Computed values

DFT-HSE06 run on 4H-CSi, F_i-Cl_C, on the hexagonal site of C, net spin 1 μB at charge +1 and 0 μB at charge 0 finished: ε(+/0) − Ev = 2.52 eV, Ec − ε(+/0) = 0.62 eV
DD-r2SCAN run on Si, O_i-N_i, net spin 1 μB at charge 0 and 0 μB at charge -1 (remark: one charge is never the lowest (negative U)) finished: ε(0/-) − Ev = 1.03 eV, Ec − ε(0/-) = 0.12 eV
DFT-r2SCAN run on α-Al2O3 (#167), N_O, net spin 1 μB at charge 0 and 0 μB at charge -1 (remark: this method missed its lab check) finished: ε(0/-) − Ev = 2.22 eV, Ec − ε(0/-) = 4.94 eV
DFT-HSE06 run on AlGa3P4 (#215), Rh_Ga, an ordered alloy (remark: less sure for a partly filled d or f shell; a lower state may be missing) finished: ε(+/0) − Ev = 0.54 eV, Ec − ε(+/0) = 1.75 eV, ε(0/-) − Ev = 1.14 eV, Ec − ε(0/-) = 1.15 eV
DD-r2SCAN run on monoclinic HfO2 (P21/c), N on O's site next to Ta on Hf's site, on the O site with 4 Hf neighbours at a mean 2.20 Å, net spin 1 μB at charge -1 and 2 μB at charge -2 (remark: the pair isn't bound at some charges) finished: ε(-/2-) − Ev = 5.95 eV, Ec − ε(-/2-) = 0.63 eV
DD-RSH-CAM run on MgO, P_O (remark: an unsure finite-size correction; the carriers may be the host's own; a charge may not be stable; the host's gap may be too wide; this method missed its lab check) finished: ε(7+/5+) − Ev = 1.47 eV, Ec − ε(7+/5+) = 7.05 eV
DD-RSH-CAM run on paratellurite (O2Te), C_i (remark: a lower state may be missing; the host's gap may be too wide; this method missed its lab check) finished: ε(2+/+) − Ev = 3.39 eV, Ec − ε(2+/+) = 1.58 eV
DD-r2SCAN run on ZrSiO4 (I41/amd), P on Si's site, net spin 1 μB at charge -2 and 0 μB at charge -3, in a metastable form at charge -3 (remark: one charge is never the lowest (negative U)) finished: ε(2-/3-) − Ev = 7.01 eV, Ec − ε(2-/3-) = 0.67 eV
DFT-HSE06 run on HfO4Zr (#2), Au_i, an ordered alloy (remark: a lower state may be missing; spin-orbit coupling matters here, and is left out; the carriers may be the host's own; less sure for a partly filled d or f shell; the host's gap may be too narrow; this method missed its lab check) finished: ε(3+/+) − Ev = 2.18 eV, Ec − ε(3+/+) = 3.27 eV, ε(+/-) − Ev = 3.82 eV, Ec − ε(+/-) = 1.63 eV
r2SCAN with HSE06 band edges + a polaron self-interaction correction run on MgSe4Zn3 (#215), Au_Mg, an ordered alloy (remark: spin-orbit coupling matters here, and is left out; less sure for a partly filled d or f shell; may be too deep; the host's gap may be too narrow; this method missed its lab check) finished: ε(0/-) − Ev = 1.20 eV, Ec − ε(0/-) = 1.43 eV
G0W0 from r2SCAN + r2SCAN relaxation energies run on α-AlF3, Se_F (remark: the host's gap may be too narrow; not converged with the cell's size; not checked against measurements) finished: ε(+/0) − Ev = 6.09 eV, ε(0/-) − Ev = 8.82 eV
DFT-HSE06 run on beta-N4Si3 (#176), H_i-Al_Si, net spin 0 μB at charge 0 and 1 μB at charge -1, in a metastable form at charge -1 (remark: one charge is never the lowest (negative U)) finished: ε(0/-) − Ev = 5.71 eV, Ec − ε(0/-) = 0.06 eV
DFT-HSE06 run on GaN, Mg_Ga-Cd_Ga, net spin 2 μB at charge 0 and 1 μB at charge -1 finished: ε(0/-) − Ev = 0.36 eV, Ec − ε(0/-) = 2.85 eV
r2SCAN+rVV10 with HSE06 band edges + a hydrogenic model with r2SCAN's band mass run on MgSe2Zn (#115), Y_Zn, an ordered alloy (remark: the host's gap may be too narrow; this method missed its lab check) finished: ε(+/0) − Ev = 2.90 eV, Ec − ε(+/0) = 0.04 eV